First-principles data

| crystal | symmetry | system | theory | remark | surface energy [J/m²] |
|---|---|---|---|---|---|
| YCu3Al4O12 | Im-3 | (310) surface | DFT-r2SCAN | may be polar | 2.0 |
| (01-12) SrSn2Bi surface | R-3m | - | r2SCAN+rVV10 | - | 0.6 |
| KTiO(OH)3 | R-3 | (3-1-21) surface | DFT-r2SCAN | perhaps lowered by a distortion | 0.3 |
| (10-10) Cu3Sb surface | P6_3/mmc | - | r2SCAN+rVV10 | - | 0.8 |
| (001) Sc2Pt2SnTe surface | P-4m2 | - | r2SCAN+rVV10 | may be polar | 1.5 |
| (100) Al5AsP4 surface | Cmc2_1 | - | r2SCAN+rVV10 | - | 1.0 |
| (023) WMoOsB surface | Cmc2_1 | - | DFT-r2SCAN | - | 3.3 |
| (112) LaZn2Ga4 surface | P-4m2 | - | DFT-PBEsol | - | 0.8 |
| Ca6RhCu3Zn2As6 | P-62m | (11-22) surface | DFT-r2SCAN | - | 0.9 |
| ZrTiTc | P3m1 | (11-20) surface | DFT-PBEsol | - | 2.2 |
| (001) Ca3WO6 surface | P2_1/c | - | DFT-r2SCAN | - | 1.1 |
| (103) LiTa3Ru4 surface | I4/mmm | - | DFT-r2SCAN | - | 3.0 |